Computed values

We ran r2SCAN + T-matrix and Boltzmann transport on a silicon substitutional on zinc (SiZn) in zinc-blende ZnSe (charge +2, no free-carrier scattering, 1e20 defects/cm³) (remark: this method missed its lab check on dopants that give free carriers; the defect's scattering is probably a little low) and found that its lattice thermal conductivity at 200 K is 19.9 W/(m K), its lattice thermal conductivity at 400 K is 10.3 W/(m K) and its lattice thermal conductivity at 600 K is 6.81 W/(m K).
When Ni on Ga's site in α-Ga2O3 in R-3c (charge -1, 2 unpaired electrons, no free-carrier scattering, 1e20 defects/cm³, averaged over directions) is calculated with r2SCAN + T-matrix and Boltzmann transport (remark: this method missed its lab check on dopants that give free carriers; the defect's scattering is probably a little low; leaves out scattering by the defect's spin or reorientation), the lattice thermal conductivity at 200 K is 27.5 W/(m K), the lattice thermal conductivity at 400 K is 11.6 W/(m K) and the lattice thermal conductivity at 600 K is 7.47 W/(m K).
We ran PBEsol (partly with r2SCAN force constants) + T-matrix and Boltzmann transport on interstitial Cu in MgO in Fm-3m (charge +2, 1 unpaired electron, no free-carrier scattering, 1e20 defects/cm³) (remark: the same calculation in r2SCAN missed its lab check on dopants that give free carriers; the defect's scattering is probably a little low; leaves out scattering by the defect's spin or reorientation; may not be converged in the phonon mesh; rough, as an atom is too loosely held to be harmonic; sensitive to a small gap between the defect's levels) and found that its lattice thermal conductivity at 200 K is 37.4 W/(m K), its lattice thermal conductivity at 400 K is 24.6 W/(m K) and its lattice thermal conductivity at 600 K is 17.6 W/(m K).
We ran PBEsol (partly with r2SCAN force constants) + T-matrix and Boltzmann transport on C on Al's site in alpha-Al2O3 in R-3c (charge -1, no free-carrier scattering, 1e20 defects/cm³, averaged over directions) (remark: the same calculation in r2SCAN missed its lab check on dopants that give free carriers; the defect's scattering is probably a little low) and found that its lattice thermal conductivity at 200 K is 46.5 W/(m K), its lattice thermal conductivity at 400 K is 20.7 W/(m K) and its lattice thermal conductivity at 600 K is 14.0 W/(m K).
We ran r2SCAN + T-matrix and Boltzmann transport on the iron interstitial (Fe_i) in zinc-blende Ge0.5Si0.5 (ordered model, charge +1, 3 unpaired electrons, no free-carrier scattering, 1e20 defects/cm³) (remark: this method missed its lab check on dopants that give free carriers; leaves out scattering by the defect's spin or reorientation; rough, as its electronic state depends on the k-points; the real, disordered material conducts heat much less well) and found that its lattice thermal conductivity at 200 K is 78.2 W/(m K), its lattice thermal conductivity at 400 K is 44.6 W/(m K) and its lattice thermal conductivity at 600 K is 33.1 W/(m K).
When Ir on Ge's site in diamond-cubic Ge in Fd-3m (neutral, 1 unpaired electron, 1e20 defects/cm³) is calculated with r2SCAN + T-matrix and Boltzmann transport (remark: this method missed its lab check; leaves out scattering by the defect's spin or reorientation), the lattice thermal conductivity at 200 K is 39.6 W/(m K), the lattice thermal conductivity at 400 K is 23.9 W/(m K) and the lattice thermal conductivity at 600 K is 17.4 W/(m K).
When H on Sb's site in zinc-blende GaSb in F-43m (neutral, H relaxed off the site, like an interstitial beside a vacancy, 1e20 defects/cm³) is calculated with r2SCAN + T-matrix and Boltzmann transport (remark: this method missed its lab check; rough, as an atom is too loosely held to be harmonic), the lattice thermal conductivity at 200 K is 10.9 W/(m K), the lattice thermal conductivity at 400 K is 7.40 W/(m K) and the lattice thermal conductivity at 600 K is 5.74 W/(m K).
We ran HSE06 (partly with r2SCAN force constants) + T-matrix and Boltzmann transport on interstitial Ta in zinc-blende BP in F-43m (charge +1, no free-carrier scattering, 1e20 defects/cm³) (remark: the same calculation in r2SCAN missed its lab check on dopants that give free carriers; from a small supercell, whose images affect the defect strongly) and found that its lattice thermal conductivity at 200 K is 108 W/(m K), its lattice thermal conductivity at 400 K is 65.3 W/(m K) and its lattice thermal conductivity at 600 K is 52.3 W/(m K).